Calculated properties

formula & system & method & remark & result \\
\hline
Mo transport along the coincidence interface of Ir(111) with SiO$_{2}$(0001) (α-quartz, O-terminated) & matched at 13:4 surface cells, rotated by 13.9°, SiO2 strained by -0.4% and -0.4% & r2SCAN & this method missed its lab check; an idealized interface & energy difference between substitutional Mo and the most stable state of Mo there 0.00 eV; excess energy of the Mo_Ir–V_Ir defect complex over the most favorable Mo state there 0.48 eV \\
Mo diffusion along the coincidence interface of Rh(111) with N-terminated TiN(111) & matched at 16:13 surface cells, rotated by 13.9°, TiN strained by -0.4% and -0.4% & r2SCAN & this method missed its lab check; an idealized interface & energy difference between substitutional Mo and the most stable state of Mo there 0.00 eV; excess energy of the Mo_Rh–V_Rh defect complex over the most favorable Mo state there 0.42 eV \\